When the amorphous Ti₀.₅₀(Si,Ge)0.50 contact to Si₀.₅Ge₀.₅ with Si replaced by S at film site 23 (neighbouring atoms 7 Ti, 1 Ge and 1 Si, wide sample 3) is calculated with a tunnelling model on r2SCAN (VASP, relaxed), the log₁₀ of contact resistivity ρ_c in Ω-cm² is -8.98.